Calculated properties

Q: What does HSE06 on r2SCAN geometries give for an O atom (bonded to 3 In and 1 Zn; 3.92 Å from the defect) at interstitial H (charge -1; as H on metal; nearest metals In at 1.9 Å, In at 2.0 Å, Zn at 3.3 Å, Zn at 3.3 Å and Ga at 3.3 Å) in a-InGaZnO4 (remark: such values missed their lab check; a learned potential made the glass; usually not the lowest form at this charge)?
A: The ¹⁷O C_Q is 3.64 MHz.

Task: estimate the r2SCAN+rVV10//rev-vdW-DF2 result for the NO adlayer on the Ni/Si-terminated NiSi(010) surface (b < a < c) (simulation cell of 1.16 nm² in the surface plane) (remark: not checked against measurements; the surface itself rearranges; at best metastable in rev-vdW-DF2; a forced packing, past saturation).
Answer: E_ads per adsorbate at 14.7 nm⁻² (average, negative = bound) -1.32 eV

Q: What does r2SCAN on r2SCAN+rVV10 geometries give for a C atom (bonded to 3 H and C; one of 2 alike) of intact adsorbed acetylacetone (enol) on bare (110) face of InP (adsorbed at an areal density of 0.68/nm²)?
A: The Bader charge on C in the ground state is -0.06 e, the final-state Bader charge of C, including the core-hole charge is -1.15 e, the Bader electrons gained by the adsorbate upon core-hole creation (overestimates the charge transfer) is 0.16 and the range of initial-state C 1s core-level shifts among like atoms (max − min) is 0.19 eV.

Task: estimate the rev-vdW-DF2//r2SCAN+rVV10 result for the reaction N-H* + MoCp2H2 → N-MoH(C5H5)2* + H2 (MoCp2H2 = bis(cyclopentadienyl)dihydridomolybdenum) at a full inhibitor layer of acetylacetone (enol) (bound by Hacac + NH2* → C5H7O2* + NH3; 3.4 per nm²), less one molecule per cell, on NH2/NH-terminated amorphous Si3N4 (4.3 NH2/nm², 4.3 NH/nm²) (lateral cell area: 1.16 nm²) (remark: not checked against measurements; its edge-sharing tetrahedra may be unusually reactive; one patch of a glass that a learned potential made; the separated products may be too high; the slab has a lower form).
Answer: reaction energy from the separated reactants to the separated products 1.06 eV

Q: What does r2SCAN+rVV10 give for a C atom (bonded to H, 2 C and Ru; one of 5 alike) of intact adsorbed RuCpEt(CO)2 on pristine Ru(0001) (adsorbed at an areal density of 0.99/nm²) (remark: at best metastable, as a reacted form is lower)?
A: The d(C–H) is 1.08 Å, the smallest bonded C–C distance is 1.41 Å, the upper end of the C–C bond-length range is 1.42 Å, the d(C–Ru) is 2.33 Å and the vertical offset Δz from the highest non-H atom of the pre-adsorption surface is 3.3 Å.

Task: estimate the DFT-HSE06 result for the Si self-interstitial (Si_i) in diamond cubic Si (space group Fd-3m) (charge +1, spin 1/2, about C3v symmetry, nucleus: Si with 4 Si at 2.35 to 2.36 Å, 5.68 Å from the atom with the most spin, mean of 3 alike) (remark: this charge is never the stable one; the isotropic part lacks core polarization).
Answer: smallest-magnitude principal value of the ²⁹Si hyperfine tensor -17.8 MHz, ²⁹Si principal hyperfine coupling constant (intermediate in magnitude) -17.9 MHz and largest-magnitude principal component of A(²⁹Si) -18.4 MHz

Task: estimate the r2SCAN-D4//ωB97X-D3(BJ) result for the TiF(NH2) + F⁺ + 2e⁻ channel in the electron ionization of gas-phase TiF2(NH2) (remark: not checked against measurements).
Answer: thermodynamic threshold energy at 0 K 24.12 eV

Task: estimate the r2SCAN+rVV10 result for antipolar orthorhombic (Pbca) Hf0.5Zr0.5O2 with Y on 12.5% of the cation sites and Ta on 12.5% of the cation sites (stress-free, one quasi-random Hf12Zr12Y4Ta4O64 cell) (remark: not checked against measurements).
Answer: ΔE relative to the polar Pca2_1 phase -14.7 meV per formula unit

Q: What does LAK on r2SCAN geometries give for Be-doped GaAs (F-43m, 8.1×10²⁰ cm⁻³, 3.7% of Ga sites substituted) (periodically repeated neutral dopants, lattice constants fixed at the undoped r2SCAN values, no SOC) (remark: not checked against measurements)?
A: The L-valley energy relative to the conduction band minimum in the undoped host is 0.272 eV and the Δ(E_L − E_c) of the L conduction valley on doping is -0.007 eV.

Q: What does PBEsol on r2SCAN+rVV10 geometries give for perovskite-type LaLuO3 ((001) film, 0% biaxial epitaxial strain, Pnma, a_pc ≤ b_pc) (remark: not checked against measurements)?
A: The average BEC of La along a is 4.30 e, the avg. La Born effective charge (BEC, bb component) is 3.81 e, the ⟨Z*_cc⟩ of La is 4.30 e, the average BEC of Lu along a is 3.84 e, the avg. Lu Born effective charge (BEC, bb component) is 3.79 e and the ⟨Z*_cc⟩ of Lu is 3.84 e.

Q: What does HSE06 on r2SCAN geometries give for an O atom (bonded to 1 In and 2 Ga; 2.45 Å from the defect) at an O vacancy holding one H (charge +1; as H on metal; the missing O was bonded to 2 In and 1 Ga; nearest metals Ga at 1.8 Å, In at 2.1 Å, In at 2.2 Å, Ga at 3.1 Å and Ga at 3.2 Å) in amorphous oxide with a metal composition of In:Ga:Zn = 1:3:2 (remark: such values missed their lab check; a learned potential made the glass)?
A: The ¹⁷O C_Q is 6.10 MHz.

Q: What does B2GP-PLYP-D3(BJ)//ωB97X-D3(BJ) give for gaseous SiBr(OMe)3 (name: bromotrimethoxysilane) (remark: not checked against measurements; the ion is at best metastable)?
A: The adiabatic electron affinity EA_ad is -0.53 eV and the vertical detachment energy of the anion is 1.89 eV.

Q: What does LC-ωPBE give for a Ge dangling bond (backed by three Ge) near the interface of nitrided GeO2 on Ge(001) (0.9 Å into the Ge from interface 2, total charge 0, reaction: Ge• + H2 → Ge-H + H) (remark: one path at one site in one model; the released atom ends up bonded, not free; not checked against measurements)?
A: The initial-state energy on the reaction path, measured from the bare neutral dangling bond and isolated H2 is 0.05 eV, the TS energy referenced to the separated reactants, neutral dangling bond and gas-phase H2 is 1.52 eV, the formation energy of the final state from the neutral dangling bond and gas-phase H2 is 0.74 eV and the ΔE_rxn (separated reactants → separated products) is 1.38 eV.

Q: What does transition-state theory on optB88-vdW//r2SCAN+rVV10 give for MoO2Cl2 adsorbed on a full inhibitor layer of benzotriazole (bound by benzotriazole + OH* → C6H4N3* + H2O; 3.6 per nm²) on amorphous Al2O3 with 7.2 OH per nm² (1.11 nm² cell, gas at 10 Pa) (remark: not checked against measurements; one patch of a glass that a learned potential made; the slab has a lower form; with estimated vibrations)?
A: The log10 θ_mol,eq (fractional, non-reactive) at 400 °C is -8.9.

Task: estimate the rev-vdW-DF2 on r2SCAN+rVV10 geometries result for the reaction Si-O + H2O → Si-OH + H-O of one molecule with one Si-O bond in Si4O5N2 (amorphous) (one site selected for low final-state energy, d(Si–O) = 1.67 Å, ∠Si–O–Si = 91°, attacked Si with 3 O and 1 N neighbors, leaving O with 2 Si) (remark: barely checked against measurements; a learned potential made the glass; probably about 0.2 eV too low, to judge by coupled cluster on molecules; the highest of 3 saddles).
Answer: relative TS energy ΔE_TS (w.r.t. the gas-phase reactant and guest-free glass) 0.52 eV and activation energy E_a from the lowest-energy pre-reaction state at the bond 1.08 eV

Q: What does r2SCAN+rVV10 give for a Si dangling bond (backed by three Si, a centre of the Pb family) near the interface of SiO2 on Si(110) (0.7 Å into the Si from interface 2, total charge 0, reaction: Si• + H2 → Si-H + H) (remark: one path at one site in one model; the released atom ends up bonded, not free; the same calculation in HSE06 missed its lab check)?
A: The initial-state energy on the reaction path, measured from the bare neutral dangling bond and isolated H2 is 0.38 eV, the TS energy referenced to the separated reactants, neutral dangling bond and gas-phase H2 is 1.38 eV, the formation energy of the final state from the neutral dangling bond and gas-phase H2 is 0.74 eV and the ΔE_rxn (separated reactants → separated products) is 1.26 eV.

Task: estimate the transition-state theory on rev-vdW-DF2//r2SCAN+rVV10 (no better than guessing on published processes) result for the initial uptake of bis(ethylcyclopentadienyl)ruthenium after the inhibitor aniline (100 Pa; a layer with a one-molecule gap in each cell wherever it stays) on clean Ru(0001) vs. SiOCH modelled as methylated a-SiO2 with 2.8 Si-CH3/nm² and 1.4 OH/nm² (precursor partial pressure 10 Pa) (remark: this method missed its lab check on sticking probabilities; first steps on ideal surfaces, not a film's selectivity; one patch of a glass that a learned potential made; the slab may have a lower form; this approach missed its lab check on selectivity; uptake on Ru(0001) may be too high; uptake on SiOCH is rough).
Answer: log10 of the relative uptake rate on Ru(0001) versus SiOCH at 250 °C 17.8 and log10 of the relative uptake rate on Ru(0001) versus SiOCH at 350 °C 15.0

Task: estimate the RPBE + dilute-defect thermodynamics result for HfSi2 (space group Cmcm) (0.2 at% Hf above stoichiometry) (remark: the same calculation in r2SCAN missed its lab check on diffusion in compounds).
Answer: Q_eff for Si vacancy-mediated diffusion, ∥ b, 300 °C (E_f + E_m) 1.63 eV, E_a = E_f + E_m for diffusion along [010] mediated by Hf antisite-vacancy pairs at 300 °C, effective value 3.38 eV and E_a^eff (Si_i, b axis, 300 °C), formation + migration 5.11 eV

Q: What does DFT-r2SCAN give for F at the Rh(111)/3C-SiC(111) coincidence interface with Si-terminated SiC (substitutional solute on the Rh sublattice at 2.6 Å from the interfacial plane, 0.75 nm² per solute, 4:3 supercell matching, rotation 30°, in-plane strain in SiC of 0.7% and 0.7%) (remark: not checked against measurements; an idealized interface, with no sites tried inside the SiC; the solute relaxes over 1 Å off that site)?
A: The E_seg relative to a substitutional site in bulk Rh (negative if bound) is -0.55 eV.

Task: estimate the one-shot HSE06 on r2SCAN+rVV10 orbitals and geometries result for a vacuum-separated ZrO2 (101) slab containing 8 cation planes and constructed from the non-centrosymmetric orthorhombic structure (space group Pca2_1) (bulk P ∥ c, 1 × [substitutional N_O on the +P face, H⁺(ads) on the −P face] per 37 Å² cell) (remark: not checked against measurements; sensitive to the arrangement of H; the k-mesh can miss a band edge).
Answer: ionization energy I at the face with positive polarization charge 6.61 eV, IP (P⁻ surface) 6.17 eV, electron affinity of the positive polar surface 2.04 eV, electron affinity E_vac − E_C on the side with negative bound polarization charge 1.59 eV and computed bandgap (counting any surface states) 4.58 eV

Q: What does scalar-relativistic r2SCAN give for the silicon–strontium neutral-atom pair in isolation (projectile: Sr, target: Si at rest, energy: lab frame, scattering: classical, potential: repulsive part, state: lowest found) (remark: not checked against measurements)?
A: The nuclear stopping cross section at 412 eV is 603 eV Å², the nuclear stopping cross section at 1236 eV is 1020 eV Å², the nuclear stopping cross section at 4120 eV is 1620 eV Å² and the nuclear stopping cross section at 12359 eV is 2260 eV Å².

Task: estimate the PBE0-D3(BJ)//ωB97X-D3(BJ) result for the gas-phase dissociation MoO2Cl(NEt2) → MoO2(NEt2) + Cl (remark: not checked against measurements).
Answer: BDE at 0 K 4.35 eV

Task: estimate the ωB97M-V/SMD//B3LYP-D4 with 12 explicit outer waters result for the [Co(NH3)6]²⁺ complex in water (six-coordinate octahedral, total spin 3/2) (remark: a structure keeps a stray imaginary mode).
Answer: total IAO charge on the outer water molecules 0.17 e

Task: estimate the r2SCAN+rVV10 result for butanal adsorbed on amorphous SiO2 with 4.1 F per nm² (molecularly adsorbed at 0.69 per nm²) (remark: one small patch, and a learned potential made the glass; the surface is metastable, as it has a lower form; at best metastable, as a reacted form is lower in r2SCAN+rVV10).
Answer: deformation energy of the substrate 0.08 eV, deformation energy of the adsorbate 0.01 eV, interaction term of the adsorption energy, with adsorbate and surface in their deformed geometries -0.77 eV and nonlocal dispersion contribution to the adsorption energy -0.43 eV